Formula  Space group  System  Functional  Computed smallest direct gap [eV]
Ti3Sr2BaO9  P4/mmm, No. 123  -1.6% biaxial strain in the (001) plane  WC  2.072
HfGeTi2O8  Pmm2, No. 25  -  r2SCAN0  4.998
yttrium oxyselenide  P-3m1, No. 164  on the lattice of La2O2Se  HSE03  2.616
tetragonal Pb2CsBr5  -  -  LDA  2.979